First-principles data

Formula & Symmetry & Case & Functional & Result \\
\hline
Cd2BeTe3 & Imm2 & - & HSE06 & calculated Eg 2.1 eV \\
CdCl2 (cadmium(II) chloride) & R-3m & sheet, thickness of 4 layers & PBE+D3(BJ) & EA 4.4 eV \\